Simulation summary

- Ti3GaN2 in P63/mmc, at 5 GPa: r²SCAN change in volume -2.403 %
- delta-VPO5, under uniaxial strain of -1% in the [001] direction: r²SCAN (remark: without LO-TO splitting) top optical phonon 1212 cm-1